Calculated properties

the aqueous equilibrium [Ni(H2O)6]²⁺ + C2H3N3 ⇌ [Ni(C2H3N3)(H2O)5]²⁺ + H2O, ligand, in any protonation state: 1,2,3-triazole
functional: r2SCAN-D4/SMD//B3LYP-D4 with 12 explicit outer waters
remark: the same calculation in ωB97M-V/SMD missed its lab check; the method's mean absolute error on like measurements is 1.9 log units
decadic logarithm of the complexation constant at 25 °C: 2.1

the aqueous equilibrium [Zn(H2O)6]²⁺ + CHN4⁻ ⇌ [Zn(CHN4)(H2O)5]⁺ + H2O, ligand, in any protonation state: tetrazolate
functional: r2SCAN-D4/SMD//B3LYP-D4 with 12 explicit outer waters
remark: the same calculation in ωB97M-V/SMD missed its lab check; the method's mean absolute error on like measurements is 1.9 log units
decadic logarithm of the complexation constant at 25 °C: 4.9

ligand-exchange equilibrium [Ga(H2O)6]³⁺ + C5H7O2⁻ ⇄ [Ga(C5H7O2)(H2O)4]²⁺ + 2 H2O in aqueous medium, ligand, in any protonation state: acetylacetonate
functional: ωB97M-V/C-PCM//B3LYP-D4 with no outer waters
remark: the same calculation in ωB97M-V/SMD missed its lab check
decadic logarithm of the complexation constant at 25 °C: 34.4

reaction of [Pd(H2O)4]²⁺ with NH3 in water to give [Pd(NH3)(H2O)3]²⁺ and H2O
functional: LC-ωPBE-D3(BJ)/SMD//B3LYP-D4 with no outer waters
remark: the same calculation in ωB97M-V/SMD missed its lab check; the method's mean absolute error on like measurements is 8.8 log units
decadic logarithm of the complexation constant at 25 °C: 15.9

displacement of one H2O from [Ni(H2O)6]²⁺(aq) by C2H2N3⁻(aq) to form [Ni(C2H2N3)(H2O)5]⁺(aq), ligand, in any protonation state: 1,2,3-triazole
functional: r2SCAN-D4/SMD//B3LYP-D4 with no outer waters
remark: the same calculation in ωB97M-V/SMD missed its lab check; the method's mean absolute error on like measurements is 8.8 log units
decadic logarithm of the complexation constant at 25 °C: 11.8

the aqueous equilibrium [Co(H2O)6]²⁺ + H2PO4⁻ ⇌ [Co(H2PO4)(H2O)5]⁺ + H2O, ligand, in any protonation state: phosphate
functional: PBE0-D3(BJ)/SMD//B3LYP-D4 with 12 explicit outer waters
remark: the same calculation in ωB97M-V/SMD missed its lab check; the method's mean absolute error on like measurements is 2.2 log units
decadic logarithm of the complexation constant at 25 °C: 2.6

complexation equilibrium [PtCl5(H2O)]⁻(aq) + Cl⁻(aq) ⇌ [PtCl6]²⁻(aq) + H2O
functional: PBE0-D3(BJ)/SMD//B3LYP-D4 with no outer waters
remark: the same calculation in ωB97M-V/SMD missed its lab check; the method's mean absolute error on like measurements is 8.8 log units
decadic logarithm of the complexation constant at 25 °C: 9.3

[Al(H2O)6]^3+ + C6H4O2^2- = [Al(C6H4O2)(H2O)4]^+ + 2 H2O (aqueous), ligand, in any protonation state: catecholate
functional: ωB97M-V/SMD//B3LYP-D4 with 12 explicit outer waters
remark: this method missed its lab check; the method's mean absolute error on like measurements is 1.8 log units
decadic logarithm of the complexation constant at 25 °C: 20.5
standard reaction free energy ΔG° at 25 °C: -116.9 kJ/mol